Computed values

Compound; Space group; Method; Calculated bandgap energy [eV]
Zr2Rh2In; P4/mbm; PBEsol; 0.00
IrRh2; I41/amd; PBEsol+DMFT; 0.00